Cs2MoOF5 [I4mm] / TASK (remark: doubtful) / average electron effective mass 8.75 m_e
rhombohedral Ag-Pt-Zn-Ga compound AgPt2Zn2Ga2 [R-3m, rhombohedral] / PET-MAD-S 1.6 (machine-learned potential) / Hill-averaged shear modulus G_H 34.85 GPa / VRH-averaged elastic modulus E 94.42 GPa / second-order elastic constant C11 192.7 GPa / second-order elastic constant C12 106.8 GPa / second-order elastic constant C13 66.00 GPa / second-order elastic constant C33 139.9 GPa